Simulation summary

HISS+SOC run on CdCl2 [Fdd2] finished: calculated band gap = 5.4 eV; vs experiment: CdCl2 (phase not stated): band gap 6.7 eV (35 K, approximate, onset of interband transition above exciton peak, reflectance)
PBEsol+DMFT run on NaNiO6I(11-20) slab [P312], 7.4 Å slab finished: calculated band gap = 0.3 eV
rVV10 run on Mo3WSe4S4 [Cm] finished: calculated band gap = 0.8 eV
DFT-r2SCAN run on MgCd3ZnTe5(11-20) slab [R3m], 6.8 Å slab finished: calculated band gap = 2.1 eV
DFT-HSE06 run on IrNiO4(110) slab [I4_1md], 8.8 Å slab (remark: doubtful) finished: calculated band gap = 0.3 eV
DFT-HSE06 run on CoPdNi2 [P3m1], (11-20) surface, 3.9 Å film finished: calculated band gap = 0.0 eV
DFT-PBEsol run on In5As3PSb [P1] finished: calculated band gap = 0.0 eV
DFT-HSE06 run on InAl2AsSb2 [Imm2], (010) surface, 19.4 Å film finished: calculated band gap = 1.2 eV
DFT-r2SCAN run on Ag5F3Br2(100) slab [C2/m], 15.4 Å slab finished: calculated band gap = 0.5 eV
DFT-r2SCAN run on HfAuN [R-3m] finished: calculated band gap = 0.0 eV
DFT-r2SCAN run on LaYAgZn [F-43m], (110) surface, 10.3 Å film finished: calculated band gap = 0.0 eV
WC run on RhPt8Pd2 [C2/m] finished: calculated band gap = 0.0 eV
vdW-DF3-opt2 run on V9MoW [Cm] finished: calculated band gap = 0.0 eV
PBEsol+D3 run on Ga6N5P [R3] finished: calculated band gap = 1.2 eV
DFT-PBEsol run on TiTe4(110) slab [P4/mcc], 9.1 Å slab (remark: doubtful: the gap is so narrow that the bands may be crossed or inverted) finished: calculated band gap = 0.1 eV
HSE12s run on Ag2TeS [Cmc21], (100) surface, 8.9 Å film finished: calculated band gap = 1.6 eV
DFT-HSE06 run on La4AgZn2Al [R-3m] finished: calculated band gap = 0.0 eV
PBEsol+DMFT run on Co2Pt2NiAl, thin (110)-oriented layer, ~8 Å thick, outermost Al replaced by B finished: calculated band gap = 0.0 eV
HSE06@PBE run on Sn2S3Se [Cm] finished: calculated band gap = 1.8 eV
DFT-HSE06 run on LaMn2GeSi(100) slab [I4mm], 8.0 Å slab finished: calculated band gap = 0.0 eV
DFT-HSE06 run on NbIr5Ga4 [P4/mmm], (110) surface, 8.3 Å film finished: calculated band gap = 0.0 eV
PBEsol+DMFT run on NiCu3 [Pm-3m] finished: calculated band gap = 0.0 eV; vs experiment: Cu0.75Ni0.25 (alloy, Fm-3m): band gap 0 eV (metallic, no gap)
TPSS run on In2AlAs2Sb [Cm] finished: calculated band gap = 0.2 eV
DFT-HSE06 run on Na2ZnTiSSe3 [Cm] finished: calculated band gap = 1.6 eV